Calculated properties

Calculations on Ba$_2$La$_3$Zn$_4$ in I4/mmm, tetragonal with r2SCAN+rVV10 yield a mean surface energy of the equilibrium shape of 0.61 J/m², a share of the equilibrium shape on its main form of face of 46 %, a flatness of the equilibrium shape of 1.83, an elongation of the equilibrium shape of 1, a sphericity of the equilibrium shape of 0.85 and a formation energy of a 5 nm particle of -0.074 eV per atom.
With r2SCAN+rVV10, we obtain for TlInP2 in I-42d (face: (0 0 1)) a mean surface energy of the equilibrium shape of 0.70 J/m², a share of the equilibrium shape on its main form of face of 38 %, a flatness of the equilibrium shape of 1, an elongation of the equilibrium shape of 1.09, a sphericity of the equilibrium shape of 0.94 and a formation energy of a 5 nm particle of 0.061 eV per atom.
With r2SCAN, we obtain for lithium disilicate in Ccc2, orthorhombic a mean surface energy of the equilibrium shape of 0.89 J/m², a share of the equilibrium shape on its main form of face of 53 % and a flatness of the equilibrium shape of 2.29.
Calculations on KPt4CdB2 in I-42m (face: (0 0 1)) with r2SCAN (remark: with most of the surface rearranged) yield a mean surface energy of the equilibrium shape of 0.89 J/m², a share of the equilibrium shape on its main form of face of 36 %, a flatness of the equilibrium shape of 1.96, an elongation of the equilibrium shape of 1, a sphericity of the equilibrium shape of 0.88 and a formation energy of a 5 nm particle of -0.206 eV per atom.
Calculations on trivanadium heptoxide in Pmmn, orthorhombic with r2SCAN yield a mean surface energy of the equilibrium shape of 0.30 J/m², a share of the equilibrium shape on its main form of face of 59 %, an elongation of the equilibrium shape of 1.09, a sphericity of the equilibrium shape of 0.69 and a formation energy of a 5 nm particle of -2.450 eV per atom.
With r2SCAN, we obtain for Nb4O3N in Pm-3n a mean surface energy of the equilibrium shape of 1.96 J/m², a share of the equilibrium shape on its main form of face of 48 %, a flatness of the equilibrium shape of 1, an elongation of the equilibrium shape of 1, a sphericity of the equilibrium shape of 0.93 and a formation energy of a 5 nm particle of -1.773 eV per atom.
Calculations on HgTe in F-43m (face: (1 0 0)) with r2SCAN+rVV10 yield a mean surface energy of the equilibrium shape of 0.25 J/m², a share of the equilibrium shape on its main form of face of 53 %, a flatness of the equilibrium shape of 1, an elongation of the equilibrium shape of 1, a sphericity of the equilibrium shape of 0.93 and a formation energy of a 5 nm particle of -0.091 eV per atom.
With r2SCAN+rVV10, we obtain for RbY5Te14 in P21/m a mean surface energy of the equilibrium shape of 0.35 J/m², a share of the equilibrium shape on its main form of face of 49 %, a flatness of the equilibrium shape of 2.23, an elongation of the equilibrium shape of 1.05, a sphericity of the equilibrium shape of 0.82 and a formation energy of a 5 nm particle of -1.071 eV per atom.
Calculations on Ti$_9$CdTlB$_{16}$ in P3m1, trigonal with r2SCAN yield a mean surface energy of the equilibrium shape of 1.05 J/m², a share of the equilibrium shape on its main form of face of 77 %, a flatness of the equilibrium shape of 7.14, an elongation of the equilibrium shape of 1, a sphericity of the equilibrium shape of 0.53 and a formation energy of a 5 nm particle of -0.826 eV per atom.
Calculations on HfTi2O6 in I41/amd with r2SCAN yield a mean surface energy of the equilibrium shape of 0.76 J/m², a share of the equilibrium shape on its main form of face of 93 %, a flatness of the equilibrium shape of 1, an elongation of the equilibrium shape of 1.49, a sphericity of the equilibrium shape of 0.84 and a formation energy of a 5 nm particle of -3.368 eV per atom.
With r2SCAN, we obtain for BaB$_3$N$_4$H in Pnma, orthorhombic a mean surface energy of the equilibrium shape of 0.73 J/m², a share of the equilibrium shape on its main form of face of 44 %, a flatness of the equilibrium shape of 1.07 and a formation energy of a 5 nm particle of -1.070 eV per atom.
Calculations on Ca$_3$EuSe$_2$S$_2$ in I4/mmm, tetragonal (face: (0 0 1)) with r2SCAN+rVV10 yield a mean surface energy of the equilibrium shape of 0.59 J/m², a flatness of the equilibrium shape of 1.01, an elongation of the equilibrium shape of 1, a sphericity of the equilibrium shape of 0.81, a formation energy of a 5 nm particle of -2.250 eV per atom and a share of the equilibrium shape on {001} of 34 %.